Computed values

According to DFT (PBEsol), polar orthorhombic (Pca21) HfO2 with Mg on 3.12% of the cation sites and compensating vacancies on 1.56% of the O sites ((001) film at -1% biaxial strain, one quasi-random Hf31MgO63 cell) (remark: not checked against measurements) has an a-axis length of 5.168 angstrom, a unit-cell parameter b of 4.965 angstrom and a lattice constant c of 5.086 angstrom.

At the CCSD(T)//PBE0-D3(BJ) level, the gas-phase reaction SiCl3OCH3 → SiHCl3 + HCHO (remark: the same calculation in ωB97M-V missed its lab check on main-group barriers) shows a ΔH‡(298 K), single step of 346.4 kJ/mol.

At the DD-PBE0 on HSE06 geometries level, oxygen on the nitrogen site (ON) in sinoite (Si2N2O) (charge 0, spin 1/2, about C1 symmetry, nucleus: N with 3 Si at 1.71 to 1.75 Å, 1.75 Å from the atom with the most spin, mean of 2 alike) (remark: this charge is never the stable one) shows an isotropic ¹⁴N hfcc of 23.8 MHz, a ¹⁴N anisotropic hyperfine constant b (A∥ = a + 2b) of 2.99 MHz, a quadrupolar coupling constant CQ for nitrogen-14 of -2.17 MHz and a ∫(ρ↑ − ρ↓) dV over the atom's Voronoi cell of 0.061 electrons.

At the optB88-vdW//rev-vdW-DF2 level, an adlayer of atomic Br on Si-terminated C49-TiSi2(021) (axes a < c < b) (1.36 nm² cell) (remark: not checked against measurements) shows a mean formation energy per adsorbate at 0.7 per nm², against Br2(g) of -2.03 eV, a mean formation energy per adsorbate at 3.7 per nm², against Br2(g) of -1.96 eV, a mean formation energy per adsorbate at 5.2 per nm², against Br2(g) of -1.91 eV and a mean formation energy per adsorbate at 7.4 per nm², against Br2(g) of -1.81 eV.

At the a collision-limit estimate on PBE0-D3(BJ) level, the gas-phase reaction TiF3(OH) → TiF2(OH) + F (remark: not checked against measurements) shows a log10 k∞ (s⁻¹), upper bound, 200 °C of -42.8, a log10 k∞ (s⁻¹), upper bound, 300 °C of -32.3 and a log10 k∞ (s⁻¹), upper bound, 400 °C of -25.0.

At the PBEsol + Boltzmann transport with a constant relaxation time level, Rh2Si [Pnma] (r2SCAN structure, axes b < a < c) (remark: the same calculation in r2SCAN missed its lab check on Hall coefficients for a constant mean free path) shows an ordinary RH at 295 K (H ∥ a, low-field limit, negative if electron-like) of 0.815 ×10⁻¹⁰ m³/C, a low-field ordinary Hall constant at 295 K for a field applied along the b direction (positive if hole-like) of -2.50 ×10⁻¹⁰ m³/C, a weak-field ordinary Hall constant at 295 K for a c-axis field (positive if hole-like) of -2.96 ×10⁻¹⁰ m³/C and a direction-averaged ordinary low-field Hall coefficient RH at 295 K (negative for electrons) of -1.55 ×10⁻¹⁰ m³/C.

According to DFT (PBEsol), In/Nb co-doped tetragonal HfO2 (P42/nmc) with 12.5% In and 12.5% Nb on the cation sites (stress-free, one quasi-random Hf24In4Nb4O64 cell) (remark: not checked against measurements; the tetragonal cell is distorted, and is tetragonal only on average) has an ε∞ (mean) of 5.30.

At the r2SCAN meta-GGA level, layered hexagonal Al0.67Sc0.33N doped with 8.33 cat% La, held flat (clamped to the wurtzite phase's (0001) plane at -1% biaxial strain, one quasi-random Al28Sc16La4N48 cell) (remark: not checked against measurements) shows an energy above the wurtzite film of 373.8 meV per formula unit.

At the ωB97M-V/SMD//B3LYP-D4 level, the aqueous oxidation of the Ge-Si bond of GeH2(SiH3)-SiH3 (a cluster model of SiGe) by peracetic acid with HF (3 further explicit waters, etchant at 1 mol/L, its parts already together, one-step oxidation) (remark: this method missed its lab check) shows an electronic energy change on forming the reactant complex from the isolated reactants of -22.2 kJ/mol, an electronic energy of the transition state relative to the separated reactants (Ge-O forms, Si-O forms, Ge-Si breaks, O-O breaks and 2 H transfers) of 63.8 kJ/mol and a ΔE_elec of the product complex vs. separated reactants of -463.5 kJ/mol.

At the PBE0-D3(BJ)//ωB97X-D3(BJ) level, the gas-phase dissociative electron attachment e⁻ + Si(CH2SiMe3)(OMe)3 → Si(OMe)3⁻ + CH2SiMe3 (remark: not checked against measurements) shows a 0 K thermochemical threshold energy of 2.76 eV.

At the rev-vdW-DF2 level, one Mo atom on a substrate-free 1H-TaS2 single layer with an isolated S vacancy in the upper atomic plane of S (at its deepest site) shows a z coordinate relative to the sheet's mid-plane of 1.36 angstrom, a net Bader charge of Mo of 0.60 e, a Mo magnetic moment (Hirshfeld) of 0.00 μB, a net magnetic moment (spin) of 0 μB, a closest Mo–S distance of 2.37 angstrom and a closest Mo–Ta distance of 2.57 angstrom.

At the DFT (PBEsol) level, migration of the phosphorus interstitial in periclase (MgO) (path: the lowest for long-range travel, charge +3) (remark: a rival form or path lies close; not checked against measurements) shows a volume of migration, defined as +∂Em/∂p of 3.3 Å3, a strain derivative of the migration barrier for biaxial strain in the (001) plane (tensile positive), minimum over orientations of -152 meV/%, a dE_m/dε for in-plane biaxial strain, (001) plane (ε > 0 in tension, max. over orientations) of 8 meV/%, a (∂Em/∂ε)_min over orientations, uniaxial stress along [110], tension positive of -102 meV/% and an upper limit over orientations of the slope of hopping barrier versus tensile strain, uniaxial loading along [110] of 46 meV/%.

According to HISS, the hydrogen-gallium pair (H(i)–Ga(Si)) in low quartz (SiO2) (net spin 1 μB at charge -1 and 0 μB at charge -2, in a metastable form at charge -1) (remark: one charge is never the lowest (negative U); the pair isn't bound at some charges) has a generalized coordinate change ΔQ, charge states -1/-2 of 4.43 amu^½ Å and a max. atomic displacement, -1/-2 of 0.68 angstrom.

At the RPBE//rev-vdW-DF2 level, the decomposition of chemisorbed or physisorbed CH3C(O)CHC(CH2)O to surface-bound CH3C(O)CHCCH2 and O on Al/Sc-terminated Al3Sc(111) shows an activation energy from the adsorbed reactant of 0.72 eV.

According to ωB97M-V/SMD//B3LYP-D4, HF-mediated Si–O bond cleavage of Si(OH)3-OH in water (3 further explicit waters, etchant at 1 mol/L, associative path) (remark: this method missed its lab check) has a gas-phase ΔEel part of the activation Gibbs energy at 25 °C of -17.8 kJ/mol, a continuum solvation term of the activation Gibbs energy ΔG‡ at 25 °C of 16.2 kJ/mol, a ΔZPVE term in ΔG‡ (25 °C) of 13.1 kJ/mol, a finite-temperature enthalpy correction to the Gibbs free energy barrier (without ZPVE) at 25 °C of -3.1 kJ/mol and an entropic barrier −TΔS‡ at 25 °C of 55.6 kJ/mol.

At the CCSD(T)//ωB97X-D3(BJ) level, the gas-phase dissociative electron attachment e⁻ + HfCpH → HfH + Cp⁻ (remark: not checked against measurements; a ground state's spin is unsure; a structure keeps a stray imaginary mode) shows a 0 K thermochemical threshold energy of 2.69 eV.